DFT results

Q: What does r²SCAN+rVV10 give for the etch step (*O)4Si + HF(g) → (*O)3SiF + *OH (HF breaking the Si-O back bond) on bare α-quartz SiO2(0001), closed by siloxane bridges (1.44 nm² cell)?
A: The change in zero-point energy from the adsorbed state to the transition state is 0.02 eV, the change in zero-point energy from the separated reactants to the transition state is 0.08 eV, the zero-point vibrational energy correction to the adsorption energy before reaction is 0.06 eV and the zero-point vibrational energy correction to the reaction energy, separated reactants to product is 0.10 eV.